DFT results

| crystal | case | method | remark | solution energy (taking up bixbyite Dy2O3 and giving off monoclinic HfO2) [eV per Dy] | change on doping in the vacuum-level step (face near the dopants minus far face) [eV] |
|---|---|---|---|---|---|
| freestanding (-111)-oriented monoclinic Hf0.5Zr0.5O2 (P21/c) thin film with a thickness of 6 cation layers | Hf and Zr in alternate planes, bare, 2 Dy on Hf sites and 1 O vacancy per 44 Å² cell, dopants in the outermost cation layer | LDA on r2SCAN+rVV10 geometries | not checked against measurements | -0.392 | -1.04 |